DFT results

When Ga3PdZr2 (Cm, #8) is calculated with r2SCAN, the colour CIELAB (L*) is 74, the colour CIELAB (a*) is 1, the colour CIELAB (b*) is 0.00 and the colour CIELAB (C*) is 1. We ran r2SCAN on Ga3Ir4TiLa2 (P-4m2, #115) and found that its colour CIELAB (L*) is 76, its colour CIELAB (a*) is -1, its colour CIELAB (b*) is -2 and its colour CIELAB (C*) is 2. When AgAu8Ga2 (C2/m) is calculated with r2SCAN, the colour CIELAB (L*) is 89, the colour CIELAB (a*) is -1, the colour CIELAB (b*) is 11 and the colour CIELAB (C*) is 11. When AuSn5P4 (I4/mmm) is calculated with r2SCAN, the colour CIELAB (L*) is 86, the colour CIELAB (a*) is 1, the colour CIELAB (b*) is -1 and the colour CIELAB (C*) is 2. We ran r2SCAN on AuBa (Pm-3m, #221) and found that its colour CIELAB (L*) is 68, its colour CIELAB (a*) is -8, its colour CIELAB (b*) is 19 and its colour CIELAB (C*) is 20. When ZnPt6Ba2Ge (C2/m, #12) is calculated with r2SCAN, the colour CIELAB (L*) is 77, the colour CIELAB (a*) is 0.00, the colour CIELAB (b*) is -1 and the colour CIELAB (C*) is 1. When GaSc3B4 (Pmmm, #47) is calculated with r2SCAN, the colour CIELAB (L*) is 69, the colour CIELAB (a*) is -1, the colour CIELAB (b*) is -2 and the colour CIELAB (C*) is 2. When Ba2Ni3Ge2 (Pmma) is calculated with r2SCAN, the colour CIELAB (L*) is 75, the colour CIELAB (a*) is 0.00, the colour CIELAB (b*) is 4 and the colour CIELAB (C*) is 4.